Within rev-vdW-DF2, the band of the O-H stretch of weakly hydrogen-bonded OH bonded to Si (the lower in wavenumber of 2 such; 2 modes per cell) at the reacting site before the step O-H* + SiMe2(NMe2)2 → O-SiMe(NMe2)2* + CH4 on α-cristobalite SiO2(101) with 4.9 single silanols per nm² (1.6 nm² cell) is found to have a mean bond length ⟨r⟩ of the stretching bonds of 0.981 Å.